First-principles data

ZnFeCo<sub>2</sub> [P4/mmm]; PET-OMat-S (machine-learned potential) (remark: without LO-TO splitting); top optical phonon 289 cm⁻¹
Lu<sub>2</sub>Ba<sub>3</sub>O<sub>7</sub> [I4/mmm], (110) in-plane biaxial strain of +2%; MACE-MPA-0 (machine-learned potential) (remark: without LO-TO splitting); top optical phonon 495 cm⁻¹
Al<sub>5</sub>GaN<sub>4</sub>P<sub>2</sub> [P3m1], under 1.5 GPa pressure; DFT (r2SCAN) (remark: without LO-TO splitting); top optical phonon 760 cm⁻¹
Be2PbSiP4 [I-4]; DFT (r2SCAN) (remark: without LO-TO splitting); top optical phonon 605 cm⁻¹
Al<sub>4</sub>Cu<sub>3</sub>W [Cmmm]; DFT-PBEsol (remark: without LO-TO splitting); top optical phonon 343 cm⁻¹
CuCaAsN [P4/nmm]; DFT-PBEsol (remark: without LO-TO splitting); top optical phonon 779 cm⁻¹
SnCdRbKCl<sub>6</sub> [R3]; DFT-PBEsol (remark: without LO-TO splitting); top optical phonon 256 cm⁻¹
CuZr<sub>2</sub>Hf [P4/mmm], +1.6% (001) biaxial strain, out-of-plane dimension fixed; DFT-PBEsol (remark: without LO-TO splitting); top optical phonon 171 cm⁻¹
Sn<sub>2</sub>InCu<sub>6</sub>Rh<sub>3</sub> [C2/m]; DFT (r2SCAN) (remark: without LO-TO splitting); top optical phonon 233 cm⁻¹
Ca<sub>2</sub>OPo [P4/nmm]; hybrid DFT (HSE06) (remark: without LO-TO splitting); top optical phonon 408 cm⁻¹
Al<sub>6</sub>LuY [P-6m2]; PET-OMat-S (machine-learned potential) (remark: without LO-TO splitting); top optical phonon 307 cm⁻¹
MgCaS<sub>2</sub>O<sub>8</sub> [R-3]; DFT-PBEsol (remark: without LO-TO splitting); top optical phonon 1155 cm⁻¹
ZrGa2-type Al<sub>2</sub>Ti, (100) in-plane biaxial strain of -2%; HSE03 (remark: without LO-TO splitting); top optical phonon 377 cm⁻¹
orthorhombic germanium monosulfide, +3% shear, axes [010] and [100]; r2SCAN+rVV10 (remark: without LO-TO splitting); top optical phonon 338 cm⁻¹
Cd2PtO4 [Pbam], on the lattice of Ca2PtO4; MACE-MPA-0 (machine-learned potential) (remark: without LO-TO splitting); top optical phonon 498 cm⁻¹
Ag<sub>7</sub>Ir [Fm-3m], +3% (001) biaxial strain, out-of-plane dimension fixed; DFT-PBEsol (remark: without LO-TO splitting); top optical phonon 167 cm⁻¹